{"formula": "monoclinic MoTi4N6", "sg": "No. 12", "xc": "r2SCAN meta-GGA", "calculated density [g/cc]": 5.59, "cohesive energy of the solid [eV atom⁻¹]": 6.35, "density of states at the Fermi level [per eV per atom]": 0.39}
{"formula": "rhombohedral Sn7HfMg7GeF48", "sg": "No. 146", "xc": "r2SCAN meta-GGA", "self-trapping energy for holes [eV]": 1.66, "hole polaron level depth (ε_pol − E_VBM) [eV]": 3.18}